Computed values

non-crystalline LaAlO3, reaction La-O + H2 → La-H + H-O of one molecule with one La-O bond, molecule placed beside a representative 2.64 Å La–O bond prior to reaction, attacked La with 7 O neighbours, leaving O with 2 Al and 1 La at 92°, 113° to the bond; r2SCAN+rVV10 (remark: a learned potential made the glass; other bonds change too); net Bader charge of the lanthanum atom under attack 2.13 e; AIM charge on the departing oxygen atom -1.63 e; AIM charge on the attacking hydrogen atom from the reactant molecule 0.01 e; Bader charge of the transferred hydrogen -0.03 e